Computed values

[PBEsol] Ge1 Te1 Zr2 (space group P63/mmc): bulk modulus B0 = 109 GPa
[r2SCAN] Rh36 Sn23 Zr1 (space group R3): bulk modulus B0 = 161 GPa
[r2SCAN] KAuCd2 (space group Cmcm): bulk modulus B0 = 29 GPa
[r2SCAN+rVV10] In3 Se3 Te1 (space group R-3): bulk modulus B0 = 32 GPa
[r2SCAN] Ba6 O18 Pt1 Ti5 (space group P3m1): bulk modulus B0 = 131 GPa
[r2SCAN] breyite (CaSiO3) (space group P-1): bulk modulus B0 = 83 GPa [lab value: CaSiO3 (perovskite, Pm-3m): bulk modulus 246 GPa (298 K, extrapolated to zero pressure (unquenchable phase), K0' fixed at 4, XRD compression)]
[r2SCAN] Er1 Ir2 Zr3 (space group Pmc21): bulk modulus B0 = 126 GPa
[r2SCAN+D4] Ge3As2Te6 (space group R-3m): bulk modulus B0 = 39 GPa
[r2SCAN] Ba3 Fe2 O6 (space group P21/c): bulk modulus B0 = 58 GPa
[r2SCAN] Cu2 Sr1 Zn9 (space group I41/amd): bulk modulus B0 = 86 GPa
[PBEsol] TiGa2 (space group I41/amd): bulk modulus B0 = 118 GPa
[r2SCAN+D4] As2 S6 Te1 (space group C2/m): bulk modulus B0 = 38 GPa